First-principles data

r2SCAN+rVV10 on rev-vdW-DF2 geometries run on hydroxylated m-HfO2(-111) (terminal OH: 2.3 per nm², bridging OH: 2.3 per nm²), ordered monolayer of the silanetriol C18H40O3Si (O-H* + R-Si(OH)3 → O-Si(OH)2R* + H2O, R = octadecyl), molecular coverage 4.58 nm⁻², 2 per periodic cell (remark: not checked against measurements; the silanes aren't cross-linked) finished: energy change per molecule on reaction of the gas with the uncoated surface (negative if energy is released) = -2.55 eV
BEEF-vdW on rev-vdW-DF2 geometries run on bare tetragonal SrTiO3(001), SrO-ended, ordered monolayer of the alcohol C12H26O (R-OH → RO* + H*, R = dodecyl, H* on a surface anion), molecular coverage 4.95 nm⁻², 3 per periodic cell (remark: not checked against measurements) finished: energy change per molecule on reaction of the gas with the uncoated surface (negative if energy is released) = -1.76 eV
rev-vdW-DF2 run on hydroxylated m-ZrO2 (-111) facet with 4.5 bridging OH groups per nm², ordered monolayer of the aminosilane C8H21NSi (O-H* + R-SiMe2(NMe2) → O-SiMe2R* + HNMe2, R = butyl), molecular coverage 2.25 nm⁻², 1 per periodic cell (remark: not checked against measurements; includes a rearrangement of the surface) finished: energy change per molecule on reaction of the gas with the uncoated surface (negative if energy is released) = -1.12 eV, energy change per unit area on reaction of the gas with the uncoated surface (negative if energy is released) = -2.5 eV/nm²
r2SCAN+rVV10 on rev-vdW-DF2 geometries run on clean rutile SnO2 (110) surface, ordered monolayer of the thiol C11H25NS (R-SH → RS* + H*, R = 11-aminoundecyl, H* on a surface anion), molecular coverage 3.11 nm⁻², 2 per periodic cell (remark: not checked against measurements; sensitive to the slab's thickness) finished: energy change per molecule on reaction of the gas with the uncoated surface (negative if energy is released) = -2.96 eV
optB88-vdW on rev-vdW-DF2 geometries run on bare Cu(100), ordered monolayer of the carboxylic acid C13H10O2 (R-COOH → RCOO* + ½ H2, R = biphenyl-4-yl), 5.26 molecules per nm², 2 per cell (remark: not checked against measurements) finished: energy change per molecule on reaction of the gas with the uncoated surface (negative if energy is released) = -1.91 eV
BEEF-vdW on rev-vdW-DF2 geometries run on Si(111), with one OH on each top Si atom, ordered monolayer of the silanetriol C12H28O3Si (O-H* + R-Si(OH)3 → O-Si(OH)2R* + H2O, R = dodecyl), 3.13 molecules per nm², 2 per cell (remark: not checked against measurements; the silanes aren't cross-linked) finished: energy change per molecule on reaction of the gas with the uncoated surface (negative if energy is released) = -1.27 eV
BEEF-vdW on rev-vdW-DF2 geometries run on clean (100) facet of MgO, ordered monolayer of the thiol C18H38S (R-SH → RS* + H*, R = octadecyl, H* on a surface anion), molecular coverage 3.79 nm⁻², 1 per periodic cell (remark: not checked against measurements; protons moved, so the layer isn't quite the equation's product) finished: energy change per molecule on reaction of the gas with the uncoated surface (negative if energy is released) = -1.42 eV
rev-vdW-DF2 run on 4H-SiC(0001), with one OH on each top Si atom, ordered monolayer of the silanetriol C6H7F9O3Si (O-H* + R-Si(OH)3 → O-Si(OH)2R* + H2O, R = 1H,1H,2H,2H-perfluorohexyl), molecular coverage 2.44 nm⁻², 1 per periodic cell (remark: not checked against measurements; on the hexagonally stacked one of this polytype's two terraces; the silanes aren't cross-linked) finished: energy change per molecule on reaction of the gas with the uncoated surface (negative if energy is released) = -1.02 eV, energy change per unit area on reaction of the gas with the uncoated surface (negative if energy is released) = -2.5 eV/nm²
BEEF-vdW on rev-vdW-DF2 geometries run on bare Ta(110), ordered monolayer of the carboxylic acid C13H23F3O2 (R-COOH → RCOO* + ½ H2, R = 12,12,12-trifluorododecyl), 3.26 molecules per nm², 1 per cell (remark: not checked against measurements; a carboxylate has bent over, and binds through its carbon too) finished: energy change per molecule on reaction of the gas with the uncoated surface (negative if energy is released) = -4.11 eV
rev-vdW-DF2 run on clean Ag(111), ordered monolayer of the phosphonic acid C4H11O3P (R-PO(OH)2 → RPO3* + H2, R = butyl), molecular coverage 3.97 nm⁻², 2 per periodic cell (remark: not checked against measurements) finished: energy change per molecule on reaction of the gas with the uncoated surface (negative if energy is released) = 0.04 eV, energy change per unit area on reaction of the gas with the uncoated surface (negative if energy is released) = 0.2 eV/nm², surface work function prior to functionalisation = 4.80 eV
rev-vdW-DF2 run on hydroxylated wurtzite ZnO(0001), with 5.6 bridging OH per nm², ordered monolayer of the aminosilane C14H16F17NSi (O-H* + R-SiMe2(NMe2) → O-SiMe2R* + HNMe2, R = 1H,1H,2H,2H-perfluorodecyl), molecular coverage 2.77 nm⁻², 1 per periodic cell (remark: not checked against measurements; the polar slab has an unscreened field) finished: energy change per molecule on reaction of the gas with the uncoated surface (negative if energy is released) = -1.51 eV, energy change per unit area on reaction of the gas with the uncoated surface (negative if energy is released) = -4.2 eV/nm²
rev-vdW-DF2 run on clean Ni(111), ordered monolayer of the carboxylic acid C7HF5O2 (R-COOH → RCOO* + ½ H2, R = pentafluorophenyl), molecular coverage 3.85 nm⁻², 2 per periodic cell (remark: not checked against measurements) finished: energy change per molecule on reaction of the gas with the uncoated surface (negative if energy is released) = -1.35 eV, energy change per unit area on reaction of the gas with the uncoated surface (negative if energy is released) = -5.2 eV/nm², surface work function prior to functionalisation = 5.37 eV
r2SCAN+rVV10 on rev-vdW-DF2 geometries run on clean (110) facet of NiAl, ordered monolayer of the thiol C2H6S (R-SH → RS* + ½ H2, R = ethyl), molecular coverage 3.46 nm⁻², 2 per periodic cell (remark: not checked against measurements) finished: energy change per molecule on reaction of the gas with the uncoated surface (negative if energy is released) = -1.41 eV, surface work function prior to functionalisation = 4.88 eV
rev-vdW-DF2 run on clean Au(111), ordered monolayer of the phosphonic acid C11H25O4P (R-PO(OH)2 → RPO3H* + ½ H2, R = 11-hydroxyundecyl), molecular coverage 3.92 nm⁻², 2 per periodic cell (remark: not checked against measurements; without the herringbone reconstruction) finished: energy change per molecule on reaction of the gas with the uncoated surface (negative if energy is released) = -1.31 eV, energy change per unit area on reaction of the gas with the uncoated surface (negative if energy is released) = -5.1 eV/nm², surface work function prior to functionalisation = 5.49 eV
optB88-vdW on rev-vdW-DF2 geometries run on bare WC(0001), ending in W, ordered monolayer of the thiol C8H18S (R-SH → RS* + ½ H2, R = octyl), molecular coverage 4.55 nm⁻², 1 per periodic cell (remark: not checked against measurements) finished: energy change per molecule on reaction of the gas with the uncoated surface (negative if energy is released) = -3.27 eV
rev-vdW-DF2 run on H-covered diamond(111) with one H per top C site, ordered monolayer of the alkyne C6H10 (C-H* + R-C≡CH → C-CH=CHR*, R = butyl), molecular coverage 4.56 nm⁻², 1 per periodic cell (remark: not checked against measurements) finished: energy change per molecule on reaction of the gas with the uncoated surface (negative if energy is released) = -1.52 eV, energy change per unit area on reaction of the gas with the uncoated surface (negative if energy is released) = -6.9 eV/nm²
rev-vdW-DF2 run on clean rutile TiO2 (110) surface, ordered monolayer of the carboxylic acid C13H26O2 (R-COOH → RCOO* + H*, R = dodecyl, H* on a surface anion), molecular coverage 3.49 nm⁻², 2 per periodic cell (remark: not checked against measurements; sensitive to the slab's thickness) finished: energy change per molecule on reaction of the gas with the uncoated surface (negative if energy is released) = -2.52 eV, energy change per unit area on reaction of the gas with the uncoated surface (negative if energy is released) = -8.8 eV/nm²
optB88-vdW on rev-vdW-DF2 geometries run on clean Rh(111), ordered monolayer of the carboxylic acid C7H6O2 (R-COOH → RCOO* + ½ H2, R = phenyl), molecular coverage 4.02 nm⁻², 2 per periodic cell (remark: not checked against measurements) finished: energy change per molecule on reaction of the gas with the uncoated surface (negative if energy is released) = -1.41 eV
r2SCAN+rVV10 on rev-vdW-DF2 geometries run on clean Al(111), ordered monolayer of the carboxylic acid C7H5F9O2 (R-COOH → RCOO* + ½ H2, R = 1H,1H,2H,2H-perfluorohexyl), molecular coverage 3.63 nm⁻², 1 per periodic cell (remark: not checked against measurements; a thicker slab binds a little more weakly) finished: energy change per molecule on reaction of the gas with the uncoated surface (negative if energy is released) = -2.36 eV
optB88-vdW on rev-vdW-DF2 geometries run on clean (10-10) facet of GaN, ordered monolayer of the phosphonic acid C12H11O3P (R-PO(OH)2 → RPO3H* + H*, R = biphenyl-4-yl, H* on a surface anion), molecular coverage 2.43 nm⁻², 2 per periodic cell (remark: not checked against measurements; protons moved, so the layer isn't quite the equation's product) finished: energy change per molecule on reaction of the gas with the uncoated surface (negative if energy is released) = -5.94 eV
r2SCAN+rVV10 on rev-vdW-DF2 geometries run on clean Ir(111), ordered monolayer of the phosphonic acid C6H7O3P (R-PO(OH)2 → RPO3* + H2, R = phenyl), molecular coverage 4.49 nm⁻², 2 per periodic cell (remark: not checked against measurements; a thicker slab probably binds a little more strongly) finished: energy change per molecule on reaction of the gas with the uncoated surface (negative if energy is released) = -1.54 eV
optB88-vdW on rev-vdW-DF2 geometries run on bare Pt(111), ordered monolayer of the thiol C6H5F9S (R-SH → RS* + ½ H2, R = 1H,1H,2H,2H-perfluorohexyl), 3.75 molecules per nm², 1 per cell (remark: not checked against measurements) finished: energy change per molecule on reaction of the gas with the uncoated surface (negative if energy is released) = -2.21 eV
optB88-vdW on rev-vdW-DF2 geometries run on clean (10-10) facet of AlN, ordered monolayer of the thiol C11H24OS (R-SH → RS* + H*, R = 11-hydroxyundecyl, H* on a surface anion), molecular coverage 4.32 nm⁻², 2 per periodic cell (remark: not checked against measurements) finished: energy change per molecule on reaction of the gas with the uncoated surface (negative if energy is released) = -4.36 eV
r2SCAN+rVV10 on rev-vdW-DF2 geometries run on clean (110) facet of RuAl, ordered monolayer of the alcohol C18H38O (R-OH → RO* + ½ H2, R = octadecyl), molecular coverage 3.99 nm⁻², 1 per periodic cell (remark: not checked against measurements; r2SCAN+rVV10's magnetism here may be an artefact) finished: energy change per molecule on reaction of the gas with the uncoated surface (negative if energy is released) = -2.59 eV, surface work function prior to functionalisation = 4.81 eV